Computed values

quartz (SiO2) [No. 154], N_{O}-Zr_{Si}, ground-state configuration in each charge state by HSE06 hybrid DFT (remark: the supercell may bias an open shell's anisotropy; depends on the cell's size; not checked against measurements) -> strain derivative of the defect formation energy, dE_f/dε, for biaxial tension in the (001) plane, q = +2, E_F at the VBM -45 meV/%, strain sensitivity of the defect formation energy under [100] uniaxial tensile stress, signed minimum over orientations (q = +2, Fermi level at VBM) -103 meV/%, max ∂E_form/∂ε for [100] uniaxial stress, tension positive, maximum taken over orientations, charge state q = +2, ε_F = VBM 79 meV/%